Calculated properties

formula	symmetry	method	remark	enthalpy of mixing ΔH_mix with respect to pure Fm3̄m aluminum and Fm3̄m indium [meV/atom]
ordered Al₀.₅In₀.₅	#123	DFT (PBE)	doubtful: the cell and its end members may not have kept one structure	182.9